Calculated properties

hydroxylated monoclinic HfO2(-111), with 2.3 terminal OH and 2.3 bridging OH per nm², reaction O-Hf(NMe2)3* + H2O → O-Hf(NMe2)2(OH)* + HNMe2 (co-reactant's ligand exchange; following O-H* + Hf(NMe2)4 → O-Hf(NMe2)3* + HNMe2; the grafted Hf is bonded to two O of the surface), 1.31 nm² cell; r²SCAN+rVV10; QTAIM (Bader) charge of the reacting Hf atom at the transition state: 2.56 e; QTAIM (Bader) charge of the reacting N atom at the transition state: -1.25 e; QTAIM (Bader) charge of the reacting O atom at the transition state: -1.23 e; QTAIM (Bader) charge of the reacting H atom at the transition state: 0.58 e